Simulation summary

wurtzite GaN with Mg on 8.33% of the cation sites and Zr on 8.33% of the cation sites, (0001) film at 0% biaxial strain, one quasi-random Ga40Mg4Zr4N48 cell, single domain by r²SCAN (remark: the same calculation in r2SCAN+rVV10 missed its lab check) → piezoelectric strain coefficient d33,f of a clamped thin film, normal to the film plane 3.71 pm/V
polar orthorhombic (Pca21) Hf0.75Zr0.25O2 with Sc on 6.25% of the cation sites and compensating vacancies on 1.56% of the O sites, unstressed, disorder represented by a single Hf23Zr7Sc2O63 quasirandom cell by r²SCAN+rVV10 → εr^S (static, mean) 21.7, static dielectric constant along the long a axis at fixed strain 19.1, ε22(0), electronic plus ionic, at fixed strain 22.9, static k value along the polar c axis at fixed strain 22.9
bare Ru(0001), reaction Ru(EtCp)(dmpd) → C14H19Ru* + H* (by C-H scission; Ru(EtCp)(dmpd) = (2,4-dimethylpentadienyl)(ethylcyclopentadienyl)ruthenium) at a full inhibitor layer of trimethoxy(propyl)silane (bound by Si(nPr)(OMe)3 → SiC6H15O3* + ½ H2; 1.9 per nm²), 1.57 nm² cell, gas at 10 Pa by transition-state theory on r²SCAN+rVV10 (remark: not checked against measurements; a product has no bond to the surface, and might desorb; an unconfirmed saddle; assumes that the H is carried off; with estimated vibrations) → log10 of the net rate per site in s⁻¹ at 150 °C, for this reaction in the absence of competing ones -12.9, log10 of the net rate per site in s⁻¹ at 250 °C, for this reaction in the absence of competing ones -10.7, log10 of the net rate per site in s⁻¹ at 350 °C, for this reaction in the absence of competing ones -9.1
c-In2O3, O interstitial (O_{i}), charge-state-specific ground-state geometry by HSE06 (remark: not checked against measurements) → lowest eigenvalue of the elastic dipole tensor in charge state 0 (positive for lattice expansion) 6.1 eV, intermediate principal elastic dipole component, charge 0 (sign convention: positive = expansive) 8.2 eV, largest principal value of the elastic dipole tensor in charge state 0 (positive for lattice expansion) 12.2 eV